First-principles data

We ran r2SCAN+rVV10 on orthorhombic Sc<sub>2</sub>SeS<sub>2</sub> (Fddd) and found that its B<sub>0</sub> is 62 GPa.

When monoclinic TiS<sub>3</sub> (P2<sub>1</sub>/m) is calculated with r2SCAN+D4, the elastic shear modulus is 26 GPa and the Young modulus is 64 GPa.

When Ag2BeSiTe4 (I-42m) is calculated with a fit to the RPA's screening (on r2SCAN's bands), the inverse screening length μ is 1.18 Å⁻¹.

When huntite-type DyAl<sub>3</sub>(BO<sub>3</sub>)<sub>4</sub> is calculated with harmonic phonons in HSE06 (as a correction to r2SCAN's), the average phonon frequency (HSE06) is 587.9 cm-1, the zero-point vibrational energy calculated with HSE06 is 109.3 meV/atom, the wavenumber of the softest cell-doubling phonon with the HSE06 hybrid functional (negative when imaginary) is 65 cm-1 and the upper limit of the HSE06 phonon spectrum is 1484 cm-1.

We ran the Bethe-Salpeter equation (on r2SCAN's bands) on orthorhombic SrIn<sub>2</sub>O<sub>4</sub> (Pnma) (gap: HSE06) and found that its E<sub>b</sub>^BSE (lowest singlet exciton) is 0.228 eV, its energy of the first bright exciton relative to the lowest singlet exciton is 190 meV and its offset above S<sub>1</sub> of the lowest singlet exciton that is not optically dark is 172 meV.

When CoAl4 (Cmmm) is calculated with r2SCAN meta-GGA, the elastic shear modulus is 75 GPa and the Young modulus is 185 GPa.

Experiment gives InP (zincblende, F-43m) a thermal conductivity of 0.7 W/(cm K) (300 K). When wurtzite InP (P63mc) is calculated with Boltzmann equation in the hybrid HSE06, the coherence fraction κ<sub>C</sub>/κ<sub>L</sub> at room temperature (HSE06, BTE) is 0.05 %, the max-to-min anisotropy ratio of the phonon thermal conductivity at room temperature from HSE06 BTE calculations is 1.01, the HSE06 lattice thermal conductivity along the least conductive direction at room temperature is 70.4 W/mK, the average phonon linewidth-to-frequency ratio at room temperature from the Boltzmann transport equation with HSE06 is 0.24 % and the mean phonon thermal conductivity at room temperature from Boltzmann transport with the HSE06 hybrid functional is 70.55 W/mK.

When monoclinic In<sub>2</sub>F<sub>3</sub> (P2<sub>1</sub>/c) is calculated with r2SCAN meta-GGA, the cell volume per atom is 19.2 Å³/atom.

We ran r2SCAN meta-GGA on orthorhombic ZrMoGe (Pnma) and found that its B<sub>0</sub> is 179 GPa.

When InGa2Te3 (C2/m) is calculated with Boltzmann equation in r2SCAN+rVV10, the proportion of κ<sub>L</sub> due to wave-like phonon tunnelling at room temperature (Boltzmann equation, r2SCAN) is 1.10 %, the anisotropy factor κ<sub>lat</sub>(max)/κ<sub>lat</sub>(min) at room temperature from the BTE with the r2SCAN meta-GGA is 8.12, the r2SCAN BTE phonon thermal conductivity κ<sub>ph</sub> in the direction of poorest heat conduction at room temperature is 0.94 W/mK, the r2SCAN BTE mode-averaged phonon linewidth normalized by frequency at room temperature is 0.96 % and the average κ<sub>L</sub> at room temperature (BTE, r2SCAN) is 3.96 W/mK.

We ran Boltzmann equation in the hybrid HSE06 on rhombohedral ScInS<sub>3</sub> (R3c) (temperature: 300) and found that its mean phonon thermal conductivity at room temperature from Boltzmann transport with the HSE06 hybrid functional is 2.95 W/mK, its HSE06 lattice thermal conductivity along the least conductive direction at room temperature is 2.69 W/mK, its max-to-min anisotropy ratio of the phonon thermal conductivity at room temperature from HSE06 BTE calculations is 1.29, its average phonon linewidth-to-frequency ratio at room temperature from the Boltzmann transport equation with HSE06 is 3.19 % and its coherence fraction κ<sub>C</sub>/κ<sub>L</sub> at room temperature (HSE06, BTE) is 12.10 %.

When cubic perovskite BaMoO<sub>3</sub> (Pm-3m) (double counting: following, kelvin: 600) is calculated with r2SCAN+DMFT at 600 K, the magnetic-ion PDOS normalized to the total DOS at the poorer DMFT gap edge (0 when the gap is absent or determined by a wide band) is 0.00 %.

We ran r2SCAN meta-GGA on MgCrVO4 (Imma) and found that its cell volume per atom is 10.4 Å³/atom.

When orthorhombic LaGaBiSb (C222<sub>1</sub>) is calculated with r2SCAN meta-GGA, the E<sub>form</sub> is -0.76 eV/atom.

We ran r2SCAN+DMFT at 600 K with a fixed double counting on orthorhombic Mn<sub>2</sub>Co<sub>3</sub>Si (Cmmm) and found that its visible light transmittance of a 10 nm metal film (DMFT) is 19 %, its calculated paramagnetic-state gap in the dynamical mean-field theory calculation of optical properties is 0.0 eV, its conductivity spectral weight from 0 to 0.5 eV in DMFT, normalised to its band-theory value is 40 %, its α<sub>DMFT</sub>(λ = 5000 nm) is 20.8 per μm, its reflectivity at 5000 nm (DMFT) is 79 % and its α<sub>sol</sub> (flat surface, DMFT) is 38.9 %.

We ran PBE0 on CaHfBr6 (R-3) and found that its calculated E<sub>gap</sub> is 5.03 eV.

When hexagonal Hf<sub>5</sub>Sn<sub>4</sub> (P6<sub>3</sub>/mcm) is calculated with r2SCAN+rVV10, the ratio of the two largest principal plasma energies (smaller/larger) is 0.62, the solar-weighted absorptance of a planar surface is 47 %, the light transmittance τ<sub>v</sub> of a layer of thickness 10 nm under daylight illumination is 24 %, the −ε<sub>1</sub>/ε<sub>2</sub> at 633 nm is 0.00, the power reflection coefficient at 633 nm is 52 % and the reflectance contrast between polarisations at 633 nm is 4 points.

When monoclinic MnBr<sub>4</sub> (C2/c) is calculated with r2SCAN+U+rVV10, the B<sub>0</sub> is 17 GPa.

We ran GGA-PBEsol on CaNbO3 (Pnma) and found that its elastic shear modulus is 79 GPa and its Young modulus is 207 GPa.

We ran r2SCAN, of the electrons alone, at long wavelengths on trigonal LaZrSbO<sub>6</sub> (P312) and found that its birefringence is 0.136 and its refractive index is 1.971.

When a (10-14) slab of rhombohedral Mn<sub>4</sub>Co<sub>5</sub>Ga (R-3m) is calculated with r2SCAN meta-GGA, the surface energy per unit area is 2.46 J/m2.

When tetragonal TbZrPt<sub>6</sub> (P4/mmm) is calculated with r2SCAN meta-GGA, the intrinsic resistivity at 300 K is 11.2 uOhm cm.

When Ho2Rh5B4 (Fmmm) is calculated with r2SCAN+rVV10, the E<sub>form</sub> is -0.80 eV/atom.

We ran r2SCAN+rVV10 on orthorhombic Sr<sub>2</sub>SnO<sub>4</sub> (Cmce) and found that its cell volume per atom is 14.7 Å³/atom.